Computed values

gaseous Si(iPr)Cl3, name: trichloro(isopropyl)silane / binary-encounter-Bethe (BEB) theory on G0W0 levels//ωB97X-D3(BJ) (remark: not checked against measurements) / total cross section for ionization by electron impact at 100 eV: 20.6 Å² / total cross section for ionization by electron impact at 200 eV: 15.9 Å² / total cross section for ionization by electron impact at 500 eV: 9.13 Å² / total cross section for ionization by electron impact at 1000 eV: 5.47 Å²
gaseous MnOF, name: fluorooxomanganese / binary-encounter-Bethe (BEB) theory on G0W0 levels//ωB97X-D3(BJ) (remark: not checked against measurements; spin-contaminated) / total cross section for ionization by electron impact at 100 eV: 6.38 Å² / total cross section for ionization by electron impact at 200 eV: 5.82 Å² / total cross section for ionization by electron impact at 500 eV: 3.87 Å² / total cross section for ionization by electron impact at 1000 eV: 2.48 Å²
gaseous CH3CCl3, name: 1,1,1-trichloroethane / binary-encounter-Bethe (BEB) theory on G0W0 levels//ωB97X-D3(BJ) (remark: not checked against measurements) / total cross section for ionization by electron impact at 100 eV: 14.5 Å² / total cross section for ionization by electron impact at 200 eV: 11.2 Å² / total cross section for ionization by electron impact at 500 eV: 6.46 Å² / total cross section for ionization by electron impact at 1000 eV: 3.88 Å²
gaseous MoO2ClI, name: chloroiododioxomolybdenum / binary-encounter-Bethe (BEB) theory on G0W0 levels//ωB97X-D3(BJ) (remark: not checked against measurements) / total cross section for ionization by electron impact at 100 eV: 14.8 Å² / total cross section for ionization by electron impact at 200 eV: 11.8 Å² / total cross section for ionization by electron impact at 500 eV: 7.00 Å² / total cross section for ionization by electron impact at 1000 eV: 4.26 Å²
gaseous GeH2Me2, name: dimethylgermane / binary-encounter-Bethe (BEB) theory on G0W0 levels//ωB97X-D3(BJ) (remark: not checked against measurements) / total cross section for ionization by electron impact at 100 eV: 10.3 Å² / total cross section for ionization by electron impact at 200 eV: 7.83 Å² / total cross section for ionization by electron impact at 500 eV: 4.44 Å² / total cross section for ionization by electron impact at 1000 eV: 2.65 Å²
gaseous ScCl3(NMe3), name: trichloro(trimethylamine)scandium / binary-encounter-Bethe (BEB) theory on Hartree-Fock orbitals with an ωB97M-V threshold (remark: not checked against measurements) / total cross section for ionization by electron impact at 100 eV: 21.2 Å² / total cross section for ionization by electron impact at 200 eV: 16.8 Å² / total cross section for ionization by electron impact at 500 eV: 9.83 Å² / total cross section for ionization by electron impact at 1000 eV: 5.95 Å²
gaseous BCl3(AsH3), name: (arsine)trichloroboron / binary-encounter-Bethe (BEB) theory on G0W0 levels//ωB97X-D3(BJ) (remark: not checked against measurements) / total cross section for ionization by electron impact at 100 eV: 16.7 Å² / total cross section for ionization by electron impact at 200 eV: 12.6 Å² / total cross section for ionization by electron impact at 500 eV: 7.11 Å² / total cross section for ionization by electron impact at 1000 eV: 4.23 Å²
gaseous HO2, name: hydroperoxyl radical / binary-encounter-Bethe (BEB) theory on G0W0 levels//ωB97X-D3(BJ) (remark: not checked against measurements) / total cross section for ionization by electron impact at 100 eV: 3.58 Å² / total cross section for ionization by electron impact at 200 eV: 3.16 Å² / total cross section for ionization by electron impact at 500 eV: 2.02 Å² / total cross section for ionization by electron impact at 1000 eV: 1.27 Å²
gaseous Sb(OH)3, name: trihydroxoantimony / binary-encounter-Bethe (BEB) theory on G0W0 levels//ωB97X-D3(BJ) (remark: not checked against measurements) / total cross section for ionization by electron impact at 100 eV: 9.97 Å² / total cross section for ionization by electron impact at 200 eV: 8.25 Å² / total cross section for ionization by electron impact at 500 eV: 5.01 Å² / total cross section for ionization by electron impact at 1000 eV: 3.08 Å²
gaseous SiCl3Br, name: bromotrichlorosilane / binary-encounter-Bethe (BEB) theory on G0W0 levels//ωB97X-D3(BJ) (remark: not checked against measurements) / total cross section for ionization by electron impact at 100 eV: 15.6 Å² / total cross section for ionization by electron impact at 200 eV: 11.9 Å² / total cross section for ionization by electron impact at 500 eV: 6.74 Å² / total cross section for ionization by electron impact at 1000 eV: 4.02 Å²
gaseous SiMe3(hfac), name: (hexafluoroacetylacetonato)trimethylsilane / binary-encounter-Bethe (BEB) theory on Hartree-Fock orbitals with an ωB97M-V threshold (remark: not checked against measurements) / total cross section for ionization by electron impact at 100 eV: 25.5 Å² / total cross section for ionization by electron impact at 200 eV: 22.1 Å² / total cross section for ionization by electron impact at 500 eV: 13.9 Å² / total cross section for ionization by electron impact at 1000 eV: 8.72 Å²
gaseous SiO, name: silicon monoxide / binary-encounter-Bethe (BEB) theory on G0W0 levels//ωB97X-D3(BJ) (remark: not checked against measurements) / total cross section for ionization by electron impact at 100 eV: 4.63 Å² / total cross section for ionization by electron impact at 200 eV: 3.70 Å² / total cross section for ionization by electron impact at 500 eV: 2.19 Å² / total cross section for ionization by electron impact at 1000 eV: 1.33 Å²
gaseous Si(nBu)Cl3, name: butyltrichlorosilane / binary-encounter-Bethe (BEB) theory on G0W0 levels//ωB97X-D3(BJ) (remark: not checked against measurements) / total cross section for ionization by electron impact at 100 eV: 23.3 Å² / total cross section for ionization by electron impact at 200 eV: 18.1 Å² / total cross section for ionization by electron impact at 500 eV: 10.4 Å² / total cross section for ionization by electron impact at 1000 eV: 6.22 Å²
gaseous SeF3, name: selenium trifluoride / binary-encounter-Bethe (BEB) theory on G0W0 levels//ωB97X-D3(BJ) (remark: not checked against measurements) / total cross section for ionization by electron impact at 100 eV: 6.98 Å² / total cross section for ionization by electron impact at 200 eV: 6.25 Å² / total cross section for ionization by electron impact at 500 eV: 4.05 Å² / total cross section for ionization by electron impact at 1000 eV: 2.56 Å²